According to r²SCAN, Y2Mn2GaSi in P4mm has a strain ε of the best symmetry-retaining coincidence lattice with Fe(001) of 0.7 %, a minimum matching area on Fe(001) within 2% lattice mismatch of 16 Å², a lattice mismatch strain with Fe(001) for the best simple match that retains symmetry of 0.7 % and a misfit strain for the best simple lattice match to Fe(001) of 0.7 %.
According to r²SCAN, La2Mn2O3Se2 in I4/mmm has a strain ε of the best symmetry-retaining coincidence lattice with Fe(001) of 1.4 %, a minimum matching area on Fe(001) within 2% lattice mismatch of 16 Å², a lattice mismatch strain with Fe(001) for the best simple match that retains symmetry of 1.4 % and a misfit strain for the best simple lattice match to Fe(001) of 1.4 %.
At the r²SCAN level, T′-La2CuO4 in I4/mmm shows a strain ε of the best symmetry-retaining coincidence lattice with Fe(001) of 1.6 %, a minimum matching area on Fe(001) within 2% lattice mismatch of 16 Å², a lattice mismatch strain with Fe(001) for the best simple match that retains symmetry of 1.6 % and a misfit strain for the best simple lattice match to Fe(001) of 1.6 %.
According to r²SCAN, cubic AlV2O4 has a strain ε of the best symmetry-retaining coincidence lattice with Fe(001) of 1.7 %, a minimum matching area on Fe(001) within 2% lattice mismatch of 33 Å², a lattice mismatch strain with Fe(001) for the best simple match that retains symmetry of 1.7 % and a misfit strain for the best simple lattice match to Fe(001) of 1.7 %.
At the r²SCAN level, Mn6Co4Al5 in #139 shows a strain ε of the best symmetry-retaining coincidence lattice with Fe(001) of 2.0 %, a minimum matching area on Fe(001) within 2% lattice mismatch of 131 Å² and a misfit strain for the best simple lattice match to Fe(001) of 2.0 %.
According to r²SCAN, NdMnSi in P4/nmm has a strain ε of the best symmetry-retaining coincidence lattice with Fe(001) of 1.8 %, a minimum matching area on Fe(001) within 2% lattice mismatch of 16 Å², a lattice mismatch strain with Fe(001) for the best simple match that retains symmetry of 1.8 % and a misfit strain for the best simple lattice match to Fe(001) of 1.8 %.
According to r²SCAN, LaMn2Si2 in I4/mmm has a strain ε of the best symmetry-retaining coincidence lattice with Fe(001) of 3.4 %, a minimum matching area on Fe(001) within 2% lattice mismatch of 140 Å², a lattice mismatch strain with Fe(001) for the best simple match that retains symmetry of 3.4 % and a misfit strain for the best simple lattice match to Fe(001) of 3.4 %.
According to r²SCAN, BaFe2As2 in #139 has a strain ε of the best symmetry-retaining coincidence lattice with Fe(001) of 0.4 %, a minimum matching area on Fe(001) within 2% lattice mismatch of 16 Å² and a misfit strain for the best simple lattice match to Fe(001) of 0.4 %.
At the r²SCAN+U level, Fe3In2F15 in #123 shows a strain ε of the best symmetry-retaining coincidence lattice with Fe(001) of 1.6 %.
At the r²SCAN+U level, MnO in #223 shows a strain ε of the best symmetry-retaining coincidence lattice with Fe(001) of 1.3 %.